First-principles data

We ran vdW-DF3-opt2 on a (11-20) slab of Cd2Zn2Se3Te (R3m) (film 10.5 angstroms in thickness) (remark: doubtful: it includes the strain energy of another functional's geometry) and found that its E_surf is 0.39 J/m^2.